Simulation summary

## a Ge dangling bond (backed by two Si and one Ge) near the interface of SiO2 on relaxed Si0.5Ge0.5(001), 0.5 Å into the Si0.5Ge0.5 from interface 2, total charge 0, reaction: Ge-H + HCl → Ge-Cl + H2
r²SCAN results
remark: one path at one site in one model; not checked against measurements
transition-state energy E$_{TS}$ referenced to the isolated neutral passivated dangling bond and HCl(g): 1.60 eV
relative energy of the final state (zero = neutral passivated site alone + HCl gas): 0.49 eV
reaction energy referenced to isolated reactants, with the products fully separated: -0.17 eV

## threefold-coordinated As with a dangling bond (bonded to one Al, one Ga and one In) near the interface of Al$_2$O$_3$ on As-terminated (001) In$_{0.5}$Ga$_{0.5}$As, 1.0 Å into the In0.5Ga0.5As from interface 2, the lower As-terminated (001) face of In0.5Ga0.5As against Al2O3, total charge 0, reaction: As-H + HCl → As-Cl + H2
r²SCAN+rVV10 results
remark: one path at one site in one model; an end point may not be fully relaxed; more than one step, with one saddle converged; not checked against measurements
transition-state energy E$_{TS}$ referenced to the isolated neutral passivated dangling bond and HCl(g): 1.14 eV